DFT results

PET-MAD-S 1.6 (machine-learned potential) run on chalcopyrite magnesium germanium arsenide finished: lowest zone-center optical phonon frequency (negative if imaginary) = 79.20 cm-1
MACE-MPA-0 (machine-learned potential) run on RhMn2B2 (space group Cmmm) (remark: doubtful: it relaxed to a cell whose proportions differ from the given one's by over 8%) finished: lowest zone-center optical phonon frequency (negative if imaginary) = 174.5 cm-1
PET-OMat-S (machine-learned potential) run on Na2SrSiTe4 (space group I-42m) finished: lowest zone-center optical phonon frequency (negative if imaginary) = 18.66 cm-1
DFT (PBEsol) run on GaAl2B2N5 (space group Cm), +1.8% shear strain between [001] and [010] finished: lowest zone-center optical phonon frequency (negative if imaginary) = 173.6 cm-1
PET-MAD-S 1.6 (machine-learned potential) run on PdMoHf2 (space group P4/mmm) finished: lowest zone-center optical phonon frequency (negative if imaginary) = 80.09 cm-1
PET-MAD-S 1.6 (machine-learned potential) run on RhTi2 (space group I4/mmm), -1% biaxial strain in the (100) plane finished: lowest zone-center optical phonon frequency (negative if imaginary) = 187.4 cm-1
DFT (PBEsol) run on Rb2NaLiTe2 (space group P-4m2) finished: lowest zone-center optical phonon frequency (negative if imaginary) = 50.52 cm-1, average high-frequency dielectric constant = 4.432, static refractive index n(0) averaged over directions = 2.105, birefringence (ne − no) = -0.053
DFT (PBEsol) run on Si5C (space group P3m1), at 6 GPa finished: lowest zone-center optical phonon frequency (negative if imaginary) = 84.93 cm-1
DFT (PBEsol) run on Ti2VSiC4 (space group P3m1), -1.5% uniaxial strain along [11-20] finished: lowest zone-center optical phonon frequency (negative if imaginary) = 77.51 cm-1
AM05 run on SnCu (space group P6/mmm) finished: lowest zone-center optical phonon frequency (negative if imaginary) = 25.80 cm-1
SevenNet-0 (machine-learned potential) run on InSnF5 (space group Immm) finished: lowest zone-center optical phonon frequency (negative if imaginary) = 43.76 cm-1
DFT (r2SCAN) run on SnCdCu2S2Te2 (space group Fmm2) finished: lowest zone-center optical phonon frequency (negative if imaginary) = 47.38 cm-1, lattice thermal conductivity (κxx + κyy + κzz)/3 at 300 K = 3.591 W/m·K, average κL at 300 K (isotopically pure) = 3.626 W/m·K
DFT (PBEsol) run on Sn2CaK2S4 (space group C2/m), +1.2% biaxial strain in the (100) plane finished: lowest zone-center optical phonon frequency (negative if imaginary) = 39.85 cm-1
DFT (PBEsol) run on CdHg2Zn3S6 (space group Pmm2) finished: lowest zone-center optical phonon frequency (negative if imaginary) = 23.56 cm-1
vdW-DF3-opt2 run on GaCoFeTi (space group F-43m) finished: lowest zone-center optical phonon frequency (negative if imaginary) = 241.8 cm-1
DFT (PBEsol) run on Ga3PN2 (space group Cmc21), on the lattice of Ga3AsN2 finished: lowest zone-center optical phonon frequency (negative if imaginary) = 110.4 cm-1
PET-OMat-S (machine-learned potential) run on In4As3Sb (space group P3m1) (remark: metallic, and in good metals electrons carry most of the heat; the lattice part leaves out scattering by electrons, so may be too high) finished: lowest zone-center optical phonon frequency (negative if imaginary) = 24.53 cm-1, lattice thermal conductivity (κxx + κyy + κzz)/3 at 300 K = 8.365 W/m·K, lattice contribution to the thermal conductivity normal to the c axis at 300 K = 8.940 W/m·K, lattice contribution to the c-axis thermal conductivity at 300 K = 7.214 W/m·K, average κL at 300 K (isotopically pure) = 8.384 W/m·K
DFT (r2SCAN) run on Zr2BiNaO6 (space group R3) finished: lowest zone-center optical phonon frequency (negative if imaginary) = 107.1 cm-1
PBEsol+U run on GaVO4 (gallium vanadate) (space group I-4) finished: lowest zone-center optical phonon frequency (negative if imaginary) = 95.77 cm-1
DFT (r2SCAN) run on BiInO4 (space group P2/c), -1.5% biaxial strain in the (001) plane finished: lowest zone-center optical phonon frequency (negative if imaginary) = 104.9 cm-1
rVV10 run on PtSnS2Te2 (space group P2/m) (remark: doubtful: it relaxed to a cell whose proportions differ from the given one's by over 8%) finished: lowest zone-center optical phonon frequency (negative if imaginary) = 70.17 cm-1
DFT (LDA) run on TlCaO6Cl (space group P312) finished: lowest zone-center optical phonon frequency (negative if imaginary) = -53.29 cm-1
DFT (PBEsol) run on InAgY4 (space group P4/mmm) finished: lowest zone-center optical phonon frequency (negative if imaginary) = 60.54 cm-1, e-ph resistivity at 300 K (I ∥ ab) = 75.34 μΩ-cm, c-axis ρe-ph at 300 K = 262.5 μΩ-cm, electron-phonon coupling constant λ = 0.489, electron mean free path λ (300 K) = 2.327 nm
DFT (PBEsol) run on chalcopyrite silver gallium telluride finished: lowest zone-center optical phonon frequency (negative if imaginary) = 31.96 cm-1